| crystal | space group | case | theory | frequency below which heat is carried in 100 nm grains (50%) [cm-1] | frequency below which heat is carried in 100 nm grains (90%) [cm-1] |
|---|---|---|---|---|---|
| MgSc2Te4 | Fd-3m | at 300 K | r2SCAN+rVV10 | 41 | 106 |
| tin molybdenum oxide (SnMoO$_{2}$) | P2/c, #13 | for T = 300 K | r2SCAN+U+rVV10 | 94 | 244 |
| Ni2Co(PO4)2 | P21 | at 300 K | r2SCAN+U | 82 | 174 |
| FeTeS | Pmn2$_{1}$, #31 | for T = 300 K | r²SCAN | 99 | 221 |
| thorium titanate (ThTi$_{2}$O$_{6}$) | C2/c, #15 | for T = 600 K | r²SCAN | 65 | 336 |
| Cs$_{2}$KBP$_{2}$ | C2/m, #12 | for T = 300 K | r2SCAN+rVV10 | 26 | 109 |
| alumina (Al$_{2}$O$_{3}$) | C2/m, #12 | for T = 300 K | r²SCAN | 150 | 325 |
| BaZnO2 | Cmcm | at 300 K | r²SCAN | 72 | 240 |